First-principles data

hydroxylated monoclinic HfO$_2$ ($\bar{1}$11) facet with 2.3 terminal OH and 2.3 μ-OH groups per nm², C atom (bonded to 3 H and C; one of 12 alike) of intact adsorbed Hf(OtBu)4, θ = 0.57 nm⁻²
functional: r2SCAN on r2SCAN+rVV10 geometries
ground-state QTAIM charge of C: -0.01 e
Bader atomic charge q(C) in the core-hole final state, hole charge counted: -1.12 e
screening electrons gained by the adsorbate with the core hole (Bader count, which overstates charge transfer): 0.12
highest minus lowest initial-state C 1s core-level shift (CLS) among like atoms: 0.63 eV

alpha-cristobalite SiO$_2$ (101) surface carrying 4.9 × 10¹⁴ single silanols/cm², band of the Hf-O stretch of OH bonded to Hf (mixed with the bend of OH bonded to Hf; the 2nd highest in wavenumber of 3 such; one mode per cell) at the reacting site before the step Hf-O-H* + ZnEt2 → Hf-O-ZnEt* + C2H6 (earlier: HfCl4 binds at O-H and loses Cl as HCl, then H2O replaces the grafted group's Cl with OH, releasing HCl (three times)), cell covering 1.6 square nanometres
functional: r2SCAN+rVV10
mean length of the bonds involved in the stretch: 1.987 Å
bond-projected interatomic force constant in Cartesian coordinates: 17.2 eV/Å²